First-principles data

CdSn4S2Te3 [I4/mmm] by PBEsol -> density of states within about 0.2 eV of the Fermi energy 0.251 states/eV per atom
Ba2GaSbO6 [Fm-3m, No. 225] by RPA@r2SCAN -> E_form -2.47 eV atom⁻¹
intermetallic Ni3Bi [I4/mmm, No. 139] by r2SCAN -> density of states within about 0.2 eV of the Fermi energy 0.834 states/eV per atom, average Fermi velocity 3.551 10⁵ m/s, Hill shear modulus 35.75 GPa, Young's modulus (Voigt–Reuss–Hill average) 99.69 GPa, elastic stiffness constant C11 207.8 GPa, elastic stiffness constant C12 128.0 GPa
magnesium mercury zinc telluride MgHg4Zn3Te8 [P3m1, No. 156] by GW (G0W0 from r2SCAN) -> calculated bandgap 0.88 eV
tantalum niobium nitride TaNbN2 [P-3m1, No. 164] by WC -> volume 10.7 Å^3/atom
titanium indium nitride Ti6In2N [P-3m1, No. 164], under 3 GPa by SOGGA -> density of states within about 0.2 eV of the Fermi energy 1.173 states/eV per atom
BaTi2O5 [Pnma] by PBEsol -> average electron effective mass 1.80 m₀
intermetallic CoFe8Ni3 [P2/m, No. 10], constrained to the CoFe8Pt3 lattice by PBEsol -> average nearest-neighbour interatomic distance 2.544 Å, average Ni-site bond length (12 nearest neighbors) 2.593 Å
cadmium silicon phosphide (CdSiP2) [I-42d, No. 122], [110] axis strained uniaxially by -2.4% by GLLB-SC -> average electron effective mass 0.35 m₀
BaFeSeO6 [C2, No. 5], all spins aligned parallel by LDA+U -> magnetization M 0.44 Bohr magnetons per atom
yttrium titanium tantalate (YTiTaO6) [P-31c, No. 163] by r2SCAN -> lattice parameter a 5.175 Å, lattice constant c 9.676 Å, crystallographic density Dx 6.124 g/cm^3, average nearest-neighbour interatomic distance 2.004 Å
intermetallic Pt2CuAl [P2/m, No. 10], [001] axis strained uniaxially by +2% by AM05 -> density of states within about 0.2 eV of the Fermi energy 0.480 states/eV per atom, average Fermi velocity 5.168 10⁵ m/s